Simulation summary

MoO3 (P63/m) by r2SCAN => modulus of rigidity (G) 27.5 GPa, Young's modulus of elasticity 67.4 GPa, negative ratio of transverse to axial strain 0.23, theoretical density 3.88 g/cm³, K 31.6 GPa, A^U 1.8 [observed: MoO3 (Pnma): density 4.69 g/cm³ (298 K)]